When Pd substituting for Mg in MgO (Fm-3m) (1 in 27) is calculated with PBEsol+U, the net spin moment of the cell is 2 μB and the largest spin moment on one atom is 1.236 μB. When Sb substituting for W in Ba3W2O9 (R-3c) (1 in 4) is calculated with AM05, the net spin moment of the cell is 0.992 μB and the largest spin moment on one atom is 0.111 μB. We ran MVS on Ru substituting for Y (site 1 of 2) in cubic Y2O3 (Ia-3) (1 in 16) and found that its net spin moment of the cell is 0.999 μB and its largest spin moment on one atom is 0.832 μB. When the Bi_Se defect in rhombohedral ZnBeSeTe (#160) (1 of 7 replaced) is calculated with MS2, the net spin moment of the cell is 1 μB and the largest spin moment on one atom is 0.169 μB. We ran GGA-PBEsol on the V_Ga^{0} defect in trigonal In2GaN3 (indium gallium nitride) (#157) (36-atom simulation cell) (remark: doubtful: the moment doesn't fit the electron count, so bands are partly filled on this k-mesh) and found that its net spin moment of the cell is 2.851 μB and its largest spin moment on one atom is 0.402 μB. When the Ni_Si defect (site 1 of 2) in orthorhombic B3Si (#74) (1 of 8 replaced) is calculated with r²SCAN+rVV10, the net spin moment of the cell is 2 μB and the largest spin moment on one atom is 0.843 μB. We ran AM05 on a neutral Li interstitial in Ba2Zr3O8 (C2/m) (26-atom cell) (remark: doubtful) and found that its net spin moment of the cell is 0.012 μB and its largest spin moment on one atom is 0.002 μB. We ran r²SCAN+rVV10 on the V_Ga^{0} defect (site 2 of 2) in monoclinic CsGaSe2 (cesium gallium selenide) (#5) (32-atom simulation cell) and found that its net spin moment of the cell is 1 μB and its largest spin moment on one atom is 0.168 μB. We ran r²SCAN on Si substituting for O (6-fold site) in Ba3SrNb2O9 (P-3m1) (1 in 18) (remark: doubtful: the moment doesn't fit the electron count, so bands are partly filled on this k-mesh) and found that its net spin moment of the cell is 0.875 μB and its largest spin moment on one atom is 0.356 μB. We ran SOGGA on Cu substituting for Si in thortveitite (Sc2Si2O7) (C2/m) (25% Cu) and found that its net spin moment of the cell is 2.982 μB and its largest spin moment on one atom is 1.035 μB. When a neutral Mn-on-Cu antisite in TlCuMnSe2 (I-4m2) (25-atom cell) is calculated with optB88-vdW (remark: not the ground state), the net spin moment of the cell is 29 μB and the largest spin moment on one atom is 4.207 μB. We ran BLYP on the Sr_La defect in rhombohedral GaLaO3 (1 of 8 replaced) (remark: doubtful) and found that its net spin moment of the cell is 0.206 μB and its largest spin moment on one atom is 0.013 μB. We ran GAM on the In_Zn defect in monoclinic TiZnSiO5 (#9) (1 of 4 replaced) and found that its net spin moment of the cell is 1 μB and its largest spin moment on one atom is 0.708 μB. We ran r²SCAN+rVV10 on the Pb_Ga defect in monoclinic Ga2Ag2S3Te (#5) (1 of 8 replaced) and found that its net spin moment of the cell is 1 μB and its largest spin moment on one atom is 0.155 μB. When the Hf_Al defect in B2 AlCo (12.5% Hf doping) is calculated with HSE (remark: doubtful), the net spin moment of the cell is 4.36 μB. When Cu substituting for Cd (site 1 of 2) in Mg5Cd3S8 (P-4) (1 in 6) is calculated with AK13, the net spin moment of the cell is 0.996 μB and the largest spin moment on one atom is 0.493 μB. We ran DFT-LDA on the V_Br^{0} defect in a sheet of RhPoBr (36-atom simulation cell) (remark: doubtful) and found that its net spin moment of the cell is 0.000 μB and its largest spin moment on one atom is 0.000 μB. When the Br_O defect (site 1 of 2) in tavorite-type FeSO4F (#15) (1 of 16 replaced) is calculated with GGA-PBEsol (remark: not the ground state), the net spin moment of the cell is 19 μB and the largest spin moment on one atom is 3.868 μB. We ran r²SCAN on Ge substituting for P in LiZnPO4 (I-4) (1 in 5) and found that its net spin moment of the cell is 1 μB and its largest spin moment on one atom is 0.170 μB. When the O_Cl defect (2-fold site) in monoclinic MgTl2Cl4 (magnesium thallium chloride) (#12) (5% O doping) is calculated with OFR2, the net spin moment of the cell is 1.001 μB and the largest spin moment on one atom is 0.285 μB. When the Lu_Ca defect (site 1 of 2) in rhombohedral NaCa2AgBr6 (sodium calcium silver bromide) (#146) (1 of 6 replaced) is calculated with GGA-PBEsol (remark: doubtful: the moment doesn't fit the electron count, so bands are partly filled on this k-mesh), the net spin moment of the cell is 0.778 μB and the largest spin moment on one atom is 0.167 μB. We ran r²SCAN-L on the Rh_Ta defect (site 1 of 2) in triclinic BiTaO4 (bismuth tantalum oxide) (#2) (1 of 4 replaced) and found that its net spin moment of the cell is 2 μB and its largest spin moment on one atom is 0.850 μB. We ran GGA-PBEsol on the Cl_O defect (2-fold site) in orthorhombic SrV3O7 (strontium vanadium oxide) (#59) (1 of 28 replaced) and found that its net spin moment of the cell is 13 μB and its largest spin moment on one atom is 1.593 μB. We ran GGA-PBEsol on the Vac_Co^{0} defect in tetragonal V2CoNiSi2 (vanadium cobalt nickel silicide) (#115) (24-atom simulation cell) (remark: doubtful) and found that its net spin moment of the cell is 0.001 μB.